Calculated properties

tungsten zirconium molybdenum telluride (W₂ZrMoTe₈) [Pm] by PBE+D3(BJ) → mean separation ⟨d⟩ between molybdenum and its 8 closest neighbors 2.806 Å, mean separation ⟨d⟩ between zirconium and its 8 closest neighbors 2.908 Å